{"compound": "HfMnNiSi2Ti", "space_group": "P21/m, #11", "method": "PBEsol+DMFT at 600 K with a fixed double counting, paramagnetic", "computed paramagnetic-phase band gap from dynamical mean-field theory [eV]": 0.0, "DFT+DMFT mass enhancement factor": 2.60, "DMFT Sommerfeld coefficient Cel/T per formula unit [mJ/(mol K²)]": 33.2, "instantaneous local moment from dynamical mean-field theory [μB]": 2.49, "DMFT local moment m_loc on long timescales [μB]": 1.60}
{"compound": "Be3FePd2", "space_group": "P4/mmm, #123", "system": "double counting: fixed, bands: r2scan, kelvin: 600", "method": "r²SCAN+DMFT at 600 K with a fixed double counting, paramagnetic", "computed paramagnetic-phase band gap from dynamical mean-field theory [eV]": 0.0, "largest persistent on-site moment along one axis in the paramagnetic DMFT solution [μB]": 0.59, "largest instantaneous local magnetic moment along one axis from DMFT [μB]": 1.64}
{"compound": "MnRuGa6", "space_group": "Cmmm", "system": "double counting: fixed, kelvin: 600", "method": "PBEsol+DMFT at 600 K with a fixed double counting, paramagnetic", "computed paramagnetic-phase band gap from dynamical mean-field theory [eV]": 0.0, "DFT+DMFT mass enhancement factor": 2.00, "DMFT Sommerfeld coefficient Cel/T per formula unit [mJ/(mol K²)]": 30.4, "DMFT local moment m_loc on long timescales [μB]": 1.00, "instantaneous local moment from dynamical mean-field theory [μB]": 2.13}
{"compound": "Al8Fe4Ho", "space_group": "I4/mmm, #139", "method": "PBEsol+DMFT at 600 K with a fixed double counting, paramagnetic", "remark": "4f levels left out; 4f moments left out", "computed paramagnetic-phase band gap from dynamical mean-field theory [eV]": 0.0, "DFT+DMFT mass enhancement factor": 2.70, "DMFT Sommerfeld coefficient Cel/T per formula unit [mJ/(mol K²)]": 137.0, "instantaneous local moment from dynamical mean-field theory [μB]": 1.94, "DMFT local moment m_loc on long timescales [μB]": 1.00}
{"compound": "Fe8Hf2Sb3Ti3", "space_group": "Pm-3m, #221", "system": "double counting: fixed, bands: r2scan, kelvin: 600", "method": "r²SCAN+DMFT at 600 K with a fixed double counting, paramagnetic", "computed paramagnetic-phase band gap from dynamical mean-field theory [eV]": 0.0, "largest persistent on-site moment along one axis in the paramagnetic DMFT solution [μB]": 0.61, "largest instantaneous local magnetic moment along one axis from DMFT [μB]": 1.73}
{"compound": "N3Ti2V", "space_group": "Immm, #71", "method": "PBEsol+DMFT at 600 K with a fixed double counting, paramagnetic", "computed paramagnetic-phase band gap from dynamical mean-field theory [eV]": 0.0, "DFT+DMFT mass enhancement factor": 1.68, "DMFT Sommerfeld coefficient Cel/T per formula unit [mJ/(mol K²)]": 12.6, "largest instantaneous local magnetic moment along one axis from DMFT [μB]": 1.90, "largest persistent on-site moment along one axis in the paramagnetic DMFT solution [μB]": 0.76}
{"compound": "AlCMn2", "space_group": "P63/mmc, #194", "system": "double counting: fixed, bands: pbesol, kelvin: 600", "method": "PBEsol+DMFT at 600 K with a fixed double counting, paramagnetic", "computed paramagnetic-phase band gap from dynamical mean-field theory [eV]": 0.0, "DFT+DMFT mass enhancement factor": 3.85, "DMFT Sommerfeld coefficient Cel/T per formula unit [mJ/(mol K²)]": 103.9, "DMFT local moment m_loc on long timescales [μB]": 1.53, "instantaneous local moment from dynamical mean-field theory [μB]": 2.39}
{"compound": "Ga3OTi5", "space_group": "P63/mcm, #193", "method": "PBEsol+DMFT at 600 K with a fixed double counting, paramagnetic", "computed paramagnetic-phase band gap from dynamical mean-field theory [eV]": 0.0, "DFT+DMFT mass enhancement factor": 1.26, "DMFT Sommerfeld coefficient Cel/T per formula unit [mJ/(mol K²)]": 17.7, "instantaneous local moment from dynamical mean-field theory [μB]": 1.65, "DMFT local moment m_loc on long timescales [μB]": 0.20}